Formula & Symmetry & Case & Method & Remark & Result \\
\hline
a-GaZnO (Ga:Zn = 2:1) & - & O atom (bonded to 3 Ga; 2.79 Å from the defect) at interstitial H (charge -1; as H on metal; nearest metals Ga at 1.5 Å, Zn at 2.2 Å, Ga at 2.7 Å, Ga at 3.2 Å and Zn at 3.7 Å) & LAK on r²SCAN geometries & such values missed their lab check; a learned potential made the glass; usually not the lowest form at this charge & ¹⁷O quadrupolar coupling constant C_Q 5.17 MHz \\
β-Si3N4(10-10) with surface densities of 4.5 nm⁻² for NH2 and 4.5 nm⁻² for NH & - & band of the Si-N stretch of NH2 bonded to Si (3 modes per cell), lateral cell size 1.3 nm² & rev-vdW-DF2 & such values missed their lab check in r2SCAN+rVV10 & harmonic band position averaged over modes with intensities as weights 841 cm-1 \\
rutile TiO2 & P4_2/mnm, tetragonal & H–Al complex (H_i–Al_Ti), charge -1, spin 1/2, about C1 symmetry, nucleus: Ti with 6 O at 1.87 to 2.05 Å, 2.89 Å from the atom with the most spin & HSE06 & hardly checked against measurements for such a metal; the orbital term is left out, and may be large & ⁴⁷Ti anisotropic hyperfine coupling b (A∥ = a + 2b) -0.89 MHz \\
bare Ru(10-10) surface & - & ordered monolayer of the thiol C12H26S (R-SH → RS* + ½ H2, R = dodecyl) & optB88-vdW on rev-vdW-DF2 geometries & this kind of calculation missed its lab check & molecular surface concentration (3.49 or 4.36, whichever has the lower energy per molecule) 4.36 molecules/nm² \\
ordered Hf0.5Zr0.5O2 & Pc, monoclinic & Mg–F complex (Mg_Hf–F_O), polar orthorhombic phase, Hf and Zr in alternate (001) planes, charge 0, spin 1/2, on the O site with 1 Hf and 2 Zr at a mean 2.11 Å, about C1 symmetry, nucleus: F with 2 Zr at 2.11 to 2.25 Å and 1 Mg at 2.28 Å, part of the defect, 3.03 Å from the atom with the most spin & HSE06 & this charge is never the stable one & net spin within the atom's Voronoi cell 0.001 electrons; p contribution to the site's PAW-sphere spin magnetisation 0.001 electrons \\
an O vacancy near the interface of amorphous SiO2 on β-Ga2O3(-201) & - & 2.9 Å into the β-Ga2O3 from interface 1, at a site bonded to 4 Ga & HISS & one site in one model; not converged with the cell's size; the same calculation in HSE06 missed its lab check & disproportionation energy U_eff for 2 D^q → D^(q+1) + D^(q−1), q = +1 -1.00 eV; disproportionation energy U_eff for 2 D^q → D^(q+1) + D^(q−1), q = -1 -1.18 eV \\
reaction NiCp(NO)* → Ni(cyclo[CCHCHCHCH])(NO)* + H* on Ni/Si-terminated NiSi(111) precovered with 2.6 Si per nm² & - & simulation cell of 1.16 nm² in the surface plane & harmonic transition-state theory on r²SCAN+rVV10//rev-vdW-DF2 & the same calculation in rev-vdW-DF2 missed its lab check on clean surfaces' barriers; an adsorbed state may be short-lived; may be too fast, as any rise to the separated fragments isn't counted & log10 of the forward rate constant in s⁻¹ at 200 °C -0.8; log10 of the forward rate constant in s⁻¹ at 300 °C 1.5; log10 of the forward rate constant in s⁻¹ at 400 °C 3.2 \\
MoS2 & - & recoiling S atom, 2H polytype, bonded to 3 Mo, 150-atom cell at 0 K, at r2SCAN+rVV10's lattice, kicked along [-0.11 -0.89 1 -0.55], 104° from pointing at a bonded neighbour, on a line that passes 1.1 Å from the S atom 4.7 Å ahead, one trajectory after a recoil of 14.3 eV & r²SCAN molecular dynamics & - & primary knock-on atom (PKA) kinetic energy E_k at a simulation time of 3.65 fs 13.69 eV; primary knock-on atom (PKA) kinetic energy E_k at a simulation time of 6.15 fs 12.87 eV; primary knock-on atom (PKA) kinetic energy E_k at a simulation time of 8.73 fs 11.90 eV; primary knock-on atom (PKA) kinetic energy E_k at a simulation time of 12.81 fs 10.38 eV; primary knock-on atom (PKA) kinetic energy E_k at a simulation time of 18.71 fs 8.57 eV; primary knock-on atom (PKA) kinetic energy E_k at a simulation time of 26.84 fs 7.29 eV \\
amorphous In-Ga oxide (In:Ga = 1:5) & - & O atom (bonded to 3 Ga; 2.88 Å from the defect) at an O vacancy (charge +2; the missing O was bonded to 3 Ga; nearest metals Ga at 1.4 Å, Ga at 2.2 Å, Ga at 2.4 Å, Ga at 3.4 Å and Ga at 3.5 Å) & HSE06 on r²SCAN geometries & such values missed their lab check; a learned potential made the glass; the structure isn't a minimum in HSE06; includes a lasting rearrangement of the glass & ¹⁷O quadrupolar coupling constant C_Q 4.34 MHz \\
bare Ir(111) surface & - & ordered monolayer of the alcohol C4H10O (R-OH → RO* + ½ H2, R = butyl), surface density 5.24 molecules per nm², 1 in each cell & optB88-vdW on rev-vdW-DF2 geometries & not checked against measurements; noisy by about 0.05 eV & substrate work function before coating 5.77 eV \\
amorphous InGaZnO_x (In/Ga/Zn molar ratio 1/3/6) & - & O atom (neighbours Zn at 1.93 Å (which has 4 O), Zn at 1.96 Å (4 O), Zn at 1.99 Å (4 O), Zn at 2.04 Å (4 O)), defect-free, melt-quenched sample 6, broadened by 1 eV, energy scale aligned to the experimental peak of ZnO & r²SCAN with half a core hole & not checked against measurements; a learned potential made the glass & maximum cross-section σ_max of the 1st of 3 O K-edge absorption peaks 1.36 Mb; oxygen K-edge photoabsorption cross section at peak 2 of 3 0.67 Mb; σ_peak (O K-edge XAS, peak 3 of 3) 0.62 Mb \\
reaction Ni(EtCp)2* → Ni(EtCp)* + (EtCp)* on Al/Ni-terminated NiAl(110) precovered with 11.0 H per nm² & - & simulation cell of 1.64 nm² in the surface plane & harmonic transition-state theory on rev-vdW-DF2 & this method missed its lab check on clean surfaces' barriers; may be too fast, as any rise to the separated fragments isn't counted & log10 of the forward rate constant in s⁻¹ at 200 °C 5.7; log10 of the forward rate constant in s⁻¹ at 300 °C 6.7; log10 of the forward rate constant in s⁻¹ at 400 °C 7.4 \\
α-cristobalite SiO2(101) surface with 4.9 single silanol groups per nm² & - & C atom (in C6H18ClSb2Si2; bonded to 3 H and Si; one of 6 alike) of the adsorbed product of the step O-SbCl2* + Sb(SiMe3)3 → O-SbCl(Sb(SiMe3)2)* + SiMe3Cl (earlier: SbCl3 binds at O-H and loses Cl as HCl), adsorbed at a surface density of 0.61 × 10¹⁴ per cm² & r²SCAN ΔSCF on r²SCAN+rVV10 geometries & not checked against measurements; the product may have lower forms; less sure, as electrons probably drifted into a level that the hole pulls down & core-level C 1s binding-energy shift (relative to C bonded to 3 H and Si in gaseous Sb(SiMe3)3) 0.00 eV; final-state (screening) part of the C 1s shift (relative to C bonded to 3 H and Si in gaseous Sb(SiMe3)3) -0.51 eV \\
layered hexagonal (held flat) AlN with In on 4.17% of the cation sites and La on 4.17% of the cation sites & - & stress-free, one quasi-random Al44In2La2N48 cell & r²SCAN+rVV10 & not checked against measurements & energy relative to the wurtzite phase 274.6 meV per formula unit \\
free-standing (010) slab of polar orthorhombic (Pca21) Hf0.5Zr0.5O2 with 6 cation layers & - & polar axis c, Hf and Zr in alternate planes, 2×1 cell, bare, doped with 1 La for Hf and 1 interstitial H per 53 Å² cell, dopants in the second cation layer & LDA on r²SCAN+rVV10 geometries & the same calculation in r2SCAN+rVV10 missed its lab check; the doped film is only metastable with the dopants in the middle; includes a lasting rearrangement of the host with the dopants in the middle & E_seg(La) relative to mid-slab sites (negative if the segregated site is preferred) -0.462 eV per La \\
aqueous-phase Ta–O bond scission in the Ta2O5 cluster model TaO(OH)2-OTaO(OH)2 by CH3COOH & - & pathway with the entering group first bound to the metal, at 1 M etchant with 3 more explicit waters & PBE0-D3(BJ)/SMD//B3LYP-D4 & this method missed its lab check; in ωB97M-V/SMD it lies below a neighboring minimum, so is no barrier from that side; includes the metal's uptake of water; the metal may hold too few waters; forms with a further bridge, which can be much lower, were left out & G(TS3, H transfer) − G(isolated reactants) at 25 °C -42.7 kJ/mol \\